Computed values

## Pt1 W1 [No. 38], neutral Pt antisite on the W site (next to 8 Pt and 4 W), supercell size: 36 atoms
DFT-r2SCAN results
density of states within about 0.4 eV of the Fermi energy: 0.630 states/eV per atom

## Co1 Rh1 Ta1 Zn1 [No. 119], neutral Zn antisite on the Rh site, supercell size: 32 atoms
DFT-PBEsol results
density of states within about 0.4 eV of the Fermi energy: 0.475 states/eV per atom

## Ge1 Ir3 [No. 140]
r²SCAN-L results
density of states within about 0.4 eV of the Fermi energy: 0.633 states/eV per atom

## Ga1 Pd9 Sn2 [No. 123], Zn on the Pd site (site 4 of 4), doped with 11.1% zinc
SCAN results
density of states within about 0.4 eV of the Fermi energy: 0.281 states/eV per atom